Computed values

With ωB97X-D3(BJ), we obtain for a reaction intermediate of RhF6 + Zn(C2H5)2 → Rh(C2H5)F5 + Zn(C2H5)F (ligand exchange, gas phase) (quartet, whose only reacting bonds are the old Zn-C and the new Zn-F) a Zn-F internuclear distance for the bond formed in going from reactants to products of 1.80 angstrom and a MBO(Zn–F) for the bond formed during the reaction of 0.81.